Calculated properties

With MS0, we obtain for a substitutional Zr impurity at the W site (Zr_W) in TaWMo3 (space group I4mm, no. 107) (1 of 5 replaced) a density of electronic states g(E) within roughly 0.4 eV on either side of the Fermi level of 0.446 states/eV per atom.
With DFT (PBEsol), we obtain for a substitutional In impurity at the Al site (In_Al) (site 1 of 3) in Ga3Al3P4Sb2 (space group Cm, no. 8) (1 of 9 replaced) a theoretical widest gap in the density of states around EF of 0.768 eV and a theoretical gap between the highest occupied and lowest unoccupied levels of 0.768 eV.
With OFR2, we obtain for AgRa2ReS5O (space group I4mm, no. 107) a formation energy per atom of -1.11 eV atom⁻¹.
With SG4, we obtain for the (110) surface of TiIrCoAl (space group P4mm) (6.4 Å film) a density of electronic states g(E) within roughly 0.2 eV on either side of the Fermi level of 0.645 states/eV per atom.
Calculations on As4TeS5 (space group Cm) with HSE06+D3 yield a theoretical bandgap of 1.23 eV.
Calculations on TiRuFeAl(110) surface (space group F-43m, no. 216) (8.4 Å thick film) with BEEF-vdW yield a vacuum work function of 4.74 eV.
With DFT (PBEsol), we obtain for Nb2Te3 (space group C2/m) a density of electronic states g(E) within roughly 0.4 eV on either side of the Fermi level of 0.587 states/eV per atom.
Calculations on Ge substituting for In in InSn3 (space group I4/mmm) (1 in 8) with GAM yield a substitution energy of 0.32 eV.
With DFT (PBEsol), we obtain for a neutral missing Ga atom (v_Ga) (site 3 of 3) in HfFe6Ga6 (space group Immm, no. 71) (26-atom supercell, referenced to the pure elements) a defect formation energy of 2.84 eV.
With hybrid DFT (HSE06), we obtain for a (110) film of Sr2MgZn (about 8 Å thick, with In for the outermost Mg) a vacuum work function of 3.01 eV.
With DFT (r2SCAN), we obtain for the (110) surface of Sc3Rh2Ag (space group P4/mmm) (6.8 Å film) a density of electronic states g(E) within roughly 0.2 eV on either side of the Fermi level of 0.647 states/eV per atom.
Calculations on SrSbS2I(110) surface (space group P21/m, no. 11) (8.4 Å thick film) with HISS yield a conduction band minimum below the vacuum level of 3.64 eV.
With PET-MAD-S 1.6 (machine-learned potential), we obtain for ordered Cs0.25K0.75AcCl4 (space group R-3m, no. 166) a formation energy per atom of -2.58 eV atom⁻¹.
Calculations on a neutral missing Cu atom (v_Cu) in ordered W0.5Mo1.5CuAl5 (space group Cmmm, no. 65) (32-atom supercell, referenced to the pure elements) with DFT (r2SCAN) yield a defect formation energy of 1.53 eV.
With DFT-LDA, we obtain for a neutral missing Zn atom (v_Zn) in ordered Cd0.5Zn0.5In2O4 (space group R3m, no. 160) (56-atom supercell, referenced to the pure elements) (remark: doubtful: it includes the strain energy of another functional's geometry) a defect formation energy of 5.69 eV.
Calculations on Sr5N2Se2 (space group C2/m, no. 12) with r2SCAN+D4 yield a theoretical minimum direct band gap of 1.212 eV.
With DFT (PBEsol), we obtain for a (100) film of TiNiSi2 (about 11 Å thick (on the ordered crystal's own axes), with Hf for the outermost Ti) a theoretical bandgap of 0.00 eV.
Calculations on Pb substituting for In (site 1 of 2) in ScInAlN3 (space group P3m1) (1 in 6) with DFT-LDA (remark: doubtful: it includes the strain energy of another functional's geometry) yield a substitution energy of 2.03 eV.
With DFT (PBEsol), we obtain for HgZn2SSe2 (space group Cm) a B0 of 64 GPa.
Calculations on Sn3Ge4Si5 (space group Cm, no. 8) with hybrid DFT (HSE06) yield a density of electronic states g(E) within roughly 0.4 eV on either side of the Fermi level of 0.038 states/eV per atom.
With HISS, we obtain for a neutral S-on-Ni antisite (S_Ni) in NiAgS4 (space group P2/c, no. 13) (24-atom host supercell) a density of electronic states g(E) within roughly 0.4 eV on either side of the Fermi level of 0.355 states/eV per atom.
With r2SCAN+D3(BJ)-ATM, we obtain for an atomically thin sheet of ordered SnSe1.5Te0.5 (space group Pmn21, no. 31) (2L) a theoretical minimum direct band gap of 0.256 eV.
With DFT-LDA, we obtain for a neutral B-on-Ga antisite in GaBNP (space group P3m1) (36-atom cell, from the pure elements) (remark: doubtful: it includes the strain energy of another functional's geometry) a defect formation energy of 0.86 eV.
Calculations on In substituting for Sn in Sc3Ir2NiSn3 (space group P-62m) (11.1% In) with r2SCAN+rVV10 yield a density of electronic states g(E) within roughly 0.4 eV on either side of the Fermi level of 0.350 states/eV per atom.